[HSE03] (100)-oriented InSeO3F surface (P21/m), 8.4 Å thick film: ionization energy = 8.44 eV